Simulation summary

DFT-HSE06 gives the tantalum-calcium pair (Ta_Hf–Ca_Hf) in monoclinic HfO2 in P21/c, no. 14 (charge 0, spin 1/2, about C1 symmetry, nucleus: Ta with 7 O at 1.87 to 2.24 Å, part of the defect, 3.85 Å from the atom with the most spin) (remark: transition-metal guests' couplings missed their lab check; this charge is never the stable one; the PAW potential made test molecules' isotropic parts too large; the isotropic part lacks core polarization; in a test radical the isotropic part was over 25% off the all-electron value) an isotropic ¹⁸¹Ta hyperfine coupling a of -0.42 MHz.